Computed values

NiTaMo₄ (Cmmm)
functional: EAM (force field)
isotropic shear modulus μ (Hill approximation): 97.13 GPa
polycrystalline Young's modulus (Hill): 252.8 GPa
Poisson's ratio from the Hill-averaged bulk and shear moduli: 0.301
longitudinal acoustic velocity (polycrystalline average): 5.522 km/s
v_t (polycrystal): 2.945 km/s
Θ_D (elastic): 393.6 K

Sc₅Co₄Sn (P4/mmm)
functional: DFT-r2SCAN
remark: doubtful: it relaxed to a cell whose proportions differ from the given one's by over 8%
longitudinal acoustic velocity (polycrystalline average): 5.457 km/s
v_t (polycrystal): 3.169 km/s
Θ_D (elastic): 407.0 K

Au₅NiBi (P4/mmm)
functional: vdW-DF3-opt1
volume per atom: 19.1 A^3/atom

LiSr2AuO4 (P4/mmm), +2% biaxial strain in the (001) plane
functional: DFT-r2SCAN
electron effective mass: 1.01 m_0